Calculated properties

| formula | symmetry | functional | remark | formation energy per atom [eV/atom] |
|---|---|---|---|---|
| monoclinic TaTi₃Al₈ intermetallic | Cm | rev-vdW-DF2 | doubtful: it includes the strain energy of another functional's geometry | -0.39 |